First-principles data

Calculations on AsO4Sm (I41/amd, no. 141) with DFT (r2SCAN) yield a mean Sm Bader volume of 14.6 Å³, a mean As Bader volume of 7.7 Å³ and a mean O Bader volume of 15.2 Å³.
With DFT (r2SCAN), we obtain for Hf4AlN2 (Cmcm) an Im ε_inter at ħω = 0.5 eV of 41, an Im ε_inter at ħω = 0.75 eV of 33, an Im ε_inter at ħω = 1 eV of 29, an Im ε_inter at ħω = 1.25 eV of 22, an Im ε_inter at ħω = 1.5 eV of 23 and an Im ε_inter at ħω = 2 eV of 17.
With DFT (r2SCAN), we obtain for ordered Na0.5Li0.5PdF3 (R3, no. 146) a Pd 4d orbital occupancy per atom of 8.3, a DOS-weighted average of E − E_VBM over occupied Pd 4d states of -1.65 eV, a F 2p orbital occupancy per atom of 5.7 and a DOS-weighted average of E − E_VBM over occupied F 2p states of -3.88 eV.
With hybrid DFT (HSE06), we obtain for YBi3Cr4O12 (Pm) a magnitude of the largest Cr magnetic moment within atomic spheres of 2.43 μB.
With DFT (r2SCAN), we obtain for U2Rh2Sn (P4/mbm) a mean U Bader volume of 20.4 Å³, a mean Rh Bader volume of 20.3 Å³ and a mean Sn Bader volume of 24.0 Å³.
Calculations on Gd5Sb3 (P63/mcm, no. 193) with r²SCAN+rVV10 yield a density of states at the Fermi level with spin-orbit coupling of 0.46 per eV per atom.
With DFT (r2SCAN), we obtain for BaPt2As2 (P21/m) a mean Ba Bader volume of 23.6 Å³, a mean Pt Bader volume of 22.3 Å³ and a mean As Bader volume of 18.9 Å³.
Calculations on CoFe3Rh12 (P4/mmm, no. 123) with DFT (r2SCAN) yield a formation enthalpy of -0.07 eV/atom.
With DFT (r2SCAN), we obtain for Pd5Au4Al4 (I4/m) a ħω_p of 5.27 eV, an rms Fermi velocity ⟨v_F²⟩^(1/2) of 7.75 ×10⁵ m/s, a ρλ of 14.9 ×10⁻¹⁶ Ω m², a minimum plasma energy ħω_p of 4.96 eV, a max. plasma freq. of 5.85 eV and a best-axis ρλ of 12.8 ×10⁻¹⁶ Ω m².
With DFT (r2SCAN), we obtain for La2NiSi (Amm2) a Si 3p orbital occupancy per atom of 3.0 and a band center ε_3p − E_F of occupied Si states of -2.31 eV.
Calculations on tetragonal GeP with DFT (r2SCAN) yield a modulus of rigidity of 58.5 GPa, a modulus of elasticity of 143 GPa, a Poisson's ratio ν of 0.22, a crystal density of 4.81 g/cm3, a B of 83.5 GPa and an elastic anisotropy (universal index) of 1.5. As measured, it has a density of 4.9 g/cm³ (tetragonal high-pressure phase (distorted NaCl), quenched, X-ray density).
Calculations on Al3SrZn2 (P6/mmm, no. 191) with DFT (r2SCAN) yield a real dielectric function ε_1(633 nm) of -9.1 and an ε_2 at 633 nm of 27.